* a free-standing (100) film of 12 cation layers cut from anatase (I41/amd) TiO2, bare: r2SCAN+rVV10 (remark: not checked against measurements) surface energy (mean of both faces) 0.98 J/m², magnitude of the difference between its faces' vacuum levels 0.03 eV
* unsupported (110) nanosheet comprising 8 cationic layers of orthorhombic Pca21-Hf$_{0.5}$Zr$_{0.5}$O$_{2}$, polar axis c, Hf and Zr in alternate planes, with 1 × (3 O replaced by 2 N) on each face per 37 Å² cell: r2SCAN on r2SCAN+rVV10 geometries (remark: not checked against measurements) surface energy (mean of both faces, relative to the crystal and free NH3 and H2O at 0 K) 3.68 J/m², energy relative to the bulk monoclinic (P21/c) phase and free NH3 and H2O at 0 K 1113.2 meV per cation, energy of the crystal that it was cut from relative to the bulk monoclinic (P21/c) phase 55.3 meV per cation, energy change from the bare film (per 3 O replaced by 2 N, taking up NH3 and giving off H2O, negative if favorable) 4.505 eV, magnitude of the difference between its faces' vacuum levels 0.35 eV
* moly disilicide (320), C11b structure, unreconstructed, vicinal to (110): r2SCAN+rVV10 on rescaled PBEsol geometries (remark: not checked against measurements) surface energy 2.74 J/m²
* a free-standing (110) film of 8 cation layers cut from polar orthorhombic (Pca21) ZrO2, polar axis c, with 1 H2O taken up on each face per 37 Å² cell: LDA on r2SCAN+rVV10 geometries (remark: the same calculation in r2SCAN+rVV10 missed its lab check) surface energy (mean of both faces, relative to the crystal and free H2O at 0 K) 0.77 J/m², energy change from the bare film (per H2O taken up, negative if favorable) -2.219 eV
* freestanding (100)-oriented film of rocksalt MgO (Fm-3m, 9 cation layers thick), without adsorbed species: LDA on r2SCAN+rVV10 geometries (remark: not checked against measurements) surface energy (mean of both faces) 1.20 J/m², energy relative to the bulk rock salt (Fm-3m) phase 145.3 meV per cation, magnitude of the difference between its faces' vacuum levels 0.00 eV
* hafnium monosilicide (210) in Pnma, outer planes as cut: Hf2/Si2/Si2/Hf2 at depths of 0.0/0.2/1.9/2.0 Å, axes: 6.9 × 3.8 × 5.2 Å: optB88-vdW//rev-vdW-DF2 (remark: not checked against measurements) surface energy 2.55 J/m²
* zirconium disilicide (011) in Cmcm, outer planes as cut: Zr/Si/Si/Zr at depths of 0.0/0.2/0.6/0.8 Å, axes: 3.7 × 14.8 × 3.7 Å: RPBE//rev-vdW-DF2 (remark: not checked against measurements) surface energy (at mid-range chemical potentials) 1.60 J/m²
* a free-standing (010) film of 8 cation layers cut from polar orthorhombic (Pca21) HfO2, polar axis c, bare: LDA on r2SCAN+rVV10 geometries (remark: not checked against measurements) surface energy (mean of both faces) 2.13 J/m², energy relative to the bulk monoclinic (P21/c) phase 486.4 meV per cation, energy of the crystal that it was cut from relative to the bulk monoclinic (P21/c) phase 48.6 meV per cation, magnitude of the difference between its faces' vacuum levels 0.00 eV
* rhodium monosilicide (011) in Pnma, outer planes as cut: Rh2/Si2/Si2/Rh2 at depths of 0.0/0.7/1.8/2.5 Å, axes: 5.6 × 3.1 × 6.4 Å: optB88-vdW//rev-vdW-DF2 (remark: not checked against measurements) surface energy 2.28 J/m²
* tungsten silicide (100) in I4/mmm, axes: 3.2 × 3.2 × 7.9 Å: rev-vdW-DF2 (remark: not checked against measurements) surface energy 2.86 J/m²
* freestanding (0001)-oriented α-Al$_{2}$O$_{3}$ (corundum structure, R$\bar{3}$c) film 8 cation layers thick, reference cell for hkl: 4.8 × 4.8 × 13.0 Å, adsorbate loading per face: 1 NH$_{3}$ per 20 Å²: PBEsol on r2SCAN+rVV10 geometries (remark: not checked against measurements) surface energy (mean of both faces, relative to the crystal and free NH3 at 0 K) 0.85 J/m², energy relative to the bulk α (corundum, R-3c) phase and free NH3 at 0 K 129.9 meV per cation, energy change from the bare film (per NH3 taken up, negative if favorable) -1.220 eV
* VAl3 in I4/mmm, (100) surface, axes: 3.8 × 3.8 × 8.3 Å: r2SCAN+rVV10//rev-vdW-DF2 (remark: not checked against measurements) surface energy 2.20 J/m²